Calculated properties

bond-breaking step that turns adsorbed Hf(NH<sub>3</sub>)Cl into adsorbed Hf(NH<sub>3</sub>) plus chlorine adatom on Hf/N-terminated HfN(100) / RPBE//rev-vdW-DF2 (remark: this method puts whole depositions too far uphill) / ΔE<sub>r</sub> (each adsorbed species calculated separately): 0.49 eV